DFT results

Crystal & System & Theory & Remark & E_upright/heaped − E_flat [eV] \\
\hline
Fe_5 cluster adsorbed on the α-cristobalite SiO2(101) surface at a coverage of 4.9 single silanols/nm² & unreacted on the surface & DFT (PBEsol) & the same calculation in r2SCAN+rVV10 missed its lab check; may include a change of the surface itself; rests on an intact structure that is metastable against reacting with the surface; the flat form may be barely stable, or a saddle; the flat form isn't level & -1.74 \\
Zn5 cluster adsorbed on clean MgO(100) & unreacted on the surface & DFT (PBEsol) & the same calculation in r2SCAN+rVV10 missed its lab check; a larger cell may hold a lower, longer shape & -0.25 \\
Zn_4 on ML 1T-SnS2 & unreacted on the surface & r²SCAN+rVV10 & this method missed its lab check; the flat form isn't level & 0.19 \\
a 3-atom Zn cluster on monolayer MoS2 & unreacted with the surface & r²SCAN+rVV10 & this method missed its lab check; the heaped form may be barely stable, or a saddle & 0.69 \\